compound; system; theory; remark; result
isolated Os⁰–Ir⁰ atom pair; ΔE = E_pair − ΣE_atom, lowest electronic state identified; scalar-relativistic Hartree-Fock; not checked against measurements; interaction energy (1 Å apart) 302.9 eV
isolated Ta⁰–Pb⁰ atom pair; ΔE = E_pair − ΣE_atom, lowest electronic state identified; scalar-relativistic LDA; not checked against measurements; "interaction energy (0.45 Å apart) 7862.3 eV; interaction energy (0.5 Å apart) 5478.6 eV; interaction energy (0.6 Å apart) 2813.4 eV; interaction energy (0.7 Å apart) 1560.9 eV; interaction energy (0.8 Å apart) 905.4 eV; interaction energy (0.9 Å apart) 544.5 eV"
isolated Lu⁰–Re⁰ atom pair; ΔE = E_pair − ΣE_atom, lowest electronic state identified; scalar-relativistic ωB97M-V; "not checked against measurements; lacks spin-orbit coupling, which matters here"; "interaction energy (1.1 Å apart) 154.4 eV; interaction energy (1.2 Å apart) 93.51 eV; interaction energy (1.3 Å apart) 56.62 eV; interaction energy (1.4 Å apart) 33.99 eV; interaction energy (1.5 Å apart) 20.18 eV; interaction energy (1.6 Å apart) 11.94 eV"